DFT results

| crystal | symmetry | system | functional | remark | result |
|---|---|---|---|---|---|
| C4H6N2Te2Ge | Pmmn, #59 | at a pressure of 2 GPa | rVV10 | doubtful: the cell isn't fully relaxed | atomic volume 13.9 Å3/atom |
| K2Li2SeTe | P4mm | - | SevenNet-0 (machine-learned potential) | - | heat of formation -1.15 eV/atom |